transition-state theory on ωB97M-V//r2SCAN+rVV10 gives the reaction Si-H* + HfCl4 → Si-Cl* + HfHCl3 on 2×1-reconstructed Si(100) with both atoms of each dimer terminated by one H apiece (at a gas pressure of 10 Pa, in a 1.18 nm² simulation cell) (remark: r2SCAN+rVV10 missed its lab check on sticking probabilities) a log10(net TOF / s⁻¹) at 150 °C, without competing reactions of -9.3, a log10(net TOF / s⁻¹) at 250 °C, without competing reactions of -7.6, a log10(net TOF / s⁻¹) at 350 °C, without competing reactions of -6.4 and a log10(net TOF / s⁻¹) at 450 °C, without competing reactions of -5.5.
r2SCAN+rVV10//rev-vdW-DF2 gives the reaction MoOCl3* + AlH2* → AlH2Cl* + MoOCl2* on Mo(110) (remark: the same calculation in rev-vdW-DF2 missed its lab check; only an estimate, as no saddle converged; further bonds break past the saddle) an activation energy relative to the separately adsorbed reactants of 1.15 eV.
r2SCAN+rVV10 predicts that a rearranged form of bare β-Ga2O3(010), after adsorbing 2.9 HCl per nm² (1.37 nm² cell) has a mean net atomic charge (Bader) of added Cl with 1 Ga neighbors of -0.61 e and a d_Cl-Ga (avg.), added Cl bound to 1 Ga of 2.158 Å.
PBE0-D3(BJ)//ωB97X-D3(BJ) gives the gas-phase dissociative ionization e⁻ + Rh(C5Me5)(C2H4) → Rh(C2H4) + C5Me5⁺ + 2 e⁻ (remark: not checked against measurements) an E$_{th}$ (thermochemical, 0 K) of 9.83 eV.
BEEF-vdW + harmonic transition-state theory on rescaled rev-vdW-DF2 geometries and vibrations gives outward transport of fluorine atoms at the CoSi$_{2}$ (111) facet terminated by silicon (2 F adatoms per cell (4.0 nm⁻²), the most weakly bound one resurfacing from its preferred site at most 2.58 Å deep to its preferred surface site while the rest remain adsorbed) (remark: not checked against measurements; the thin clean slab is slightly more stable with its upper planes slid; metastable, as a structure with a displaced host atom lies lower) a log10 k (k in s⁻¹) at 200 °C of 4.0, a log10 k (k in s⁻¹) at 300 °C of 5.6 and a log10 k (k in s⁻¹) at 400 °C of 6.7.
transition-state theory with Eckart tunneling on ωB97M-V//ωB97X-D3(BJ) gives the gas-phase ligand exchange HfCl4 + SiH(CH3)3 → HfHCl3 + SiCl(CH3)3 (remark: not checked against measurements) a log₁₀ reaction probability per collision (100 °C, high-pressure limit) of -18.3, a log₁₀ reaction probability per collision (200 °C, high-pressure limit) of -15.6, a log₁₀ reaction probability per collision (300 °C, high-pressure limit) of -13.8 and a log₁₀ reaction probability per collision (400 °C, high-pressure limit) of -12.5.
HSE06 on r2SCAN geometries gives a Zn atom (bonded to 3 O; 2.40 Å from the defect) at an O vacancy holding two H (charge +2; as one H on metal and a hydroxyl; the missing O was bonded to 2 In and 1 Ga; nearest metals Ga at 1.7 Å, In at 2.0 Å, In at 2.3 Å, In at 3.6 Å and Zn at 4.6 Å) in low-density non-crystalline InGaZnO$_{4}$ (mass density 4.75 g/cm³) (remark: such values missed their lab check; a learned potential made the glass) a C_Q(⁶⁷Zn) of 54.3 MHz.
HSE06 on r2SCAN geometries gives an O atom (bonded to 2 In, 1 Ga and 1 Zn; 3.67 Å from the defect) at interstitial H (charge -1; as a hydroxyl; nearest metals Ga at 2.3 Å, In at 2.4 Å, In at 2.6 Å, Zn at 2.7 Å and In at 2.9 Å) in amorphous In-Ga-Zn oxide (In:Ga:Zn = 2:1:2) (remark: such values missed their lab check; a learned potential made the glass; metals trap two of the electrons, and in HSE06 such forms are almost never as stable as charge +1) a ¹⁷O C_Q of -1.90 MHz.